Calculated properties

| formula | symmetry | system | method | remark | result |
|---|---|---|---|---|---|
| orthorhombic cadmium zinc tin oxide CdZnSnO<sub>4</sub> | Pmma, #51 | - | GGA-PBE | doubtful | hole mass (harmonic mean over directions) 3.247 m_e |
| trigonal intermetallic Ru<sub>2</sub>RhPt | P3m1, #156 | - | GGA-PBEsol | - | formation energy 0.0 eV per atom |
| trigonal gallium aluminum nitride Ga<sub>2</sub>AlN<sub>3</sub> | P3m1, #156 | P3m1 configuration, 17% heteroatomic pairs | SCAN | doubtful: it includes the strain energy of another functional's geometry | formation energy -0.9 eV per atom |
| trigonal PbSi<sub>2</sub>CGe<sub>2</sub> | P3m1, #156 | - | GGA-PBE | - | elastic constant C33 85.26 GPa; elastic constant C44 4.01 GPa |
| Ta3Nb5C8 | P3m1 | - | r²SCAN | - | formation energy -0.3 eV per atom |
| tetragonal Al<sub>2</sub>PAs | P-4m2, #115 | - | GGA-PBE | - | volume 22 Å³ per atom |
| orthorhombic SnSiO<sub>4</sub> | Cmmm, #65 | +6.75% shear, axes [100] and [010] | GGA-PBEsol | - | lowest optical phonon at the zone centre (negative if imaginary) 157.3 cm⁻¹ |
| monoclinic ruthenium cobalt nickel silicide RuCo<sub>2</sub>NiSi<sub>8</sub> | Cm, #8 | - | r²SCAN | - | density of states within about 0.4 eV of the Fermi level 0.318 states/eV per atom |
| rhombohedral indium aluminum antimonide InAl<sub>3</sub>Sb<sub>4</sub> | R3m, #160 | - | GGA-PBE | - | volume 32 Å³ per atom |
| hexagonal indium gallium aluminum oxide In<sub>2</sub>GaAlO<sub>6</sub> | P-6m2, #187 | - | GGA-PBE | - | lattice constant a 3.329 Å; lattice constant c 12.12 Å; density 6.028 g/cm³; mean distance to the nearest neighbour 1.985 Å |
| trigonal Cd<sub>3</sub>S<sub>2</sub>Se | P-3m1, #164 | - | LDA | - | formation energy -0.5 eV per atom |
| Sc3InN4 | R-3m | -0.75% uniaxial strain along [1-100] | GGA-PBE | - | mean transverse strain 0.157 % |